gas-phase reaction Ru(C6H6)(chd) → Ru(C6H6) + chd, chd: 1,3-cyclohexadiene | a collision-limit estimate on CCSD(T)//PBE0-D3(BJ) with Lindemann falloff (remark: not checked against measurements; the products need a change of spin) | log k upper limit (base 10, k in s⁻¹) at 300 °C and 100 Pa N2 -13.9
gas-phase reaction AlH2Br → AlH2 + Br | a collision-limit estimate on ωB97M-V//PBE0-D3(BJ) with Lindemann falloff (remark: not checked against measurements) | log k upper limit (base 10, k in s⁻¹) at 300 °C and 100 Pa N2 -26.7
the gas-phase reaction Zr(CH3O)(MeCp)2(CH3) → Zr(MeCp)2(CH3) + CH3O | a collision-limit estimate on PBE0-D3(BJ) with Lindemann falloff (remark: not checked against measurements) | log k upper limit (base 10, k in s⁻¹) at 300 °C and 100 Pa N2 -17.2
the gas-phase reaction AlHF2 → AlF2 + H | a collision-limit estimate on ωB97M-V//PBE0-D3(BJ) with Lindemann falloff (remark: not checked against measurements) | log k upper limit (base 10, k in s⁻¹) at 300 °C and 100 Pa N2 -20.6
gas-phase reaction CH2CHC(O)CHCHCCH → CH2CHCO + CHCHCCH | a collision-limit estimate on r²SCAN-D4//PBE0-D3(BJ) with Lindemann falloff (remark: not checked against measurements) | log k upper limit (base 10, k in s⁻¹) at 300 °C and 100 Pa N2 -13.0
gas-phase reaction SiClI3 → SiClI2 + I | a collision-limit estimate on CCSD(T)//PBE0-D3(BJ) with Lindemann falloff (remark: not checked against measurements) | log k upper limit (base 10, k in s⁻¹) at 300 °C and 100 Pa N2 -9.9
gas-phase reaction Al(N(CH3)2)Cl2 → Al(CH3NCH2)Cl2 + H | a collision-limit estimate on CCSD(T)//PBE0-D3(BJ) with Lindemann falloff (remark: not checked against measurements) | log k upper limit (base 10, k in s⁻¹) at 300 °C and 100 Pa N2 -17.2
gas-phase reaction Ir(MeCp)(chd) → Ir(MeCp) + chd, chd: 1,3-cyclohexadiene | a collision-limit estimate on CCSD(T)//PBE0-D3(BJ) with Lindemann falloff (remark: not checked against measurements; the products need a change of spin) | log k upper limit (base 10, k in s⁻¹) at 300 °C and 100 Pa N2 -21.8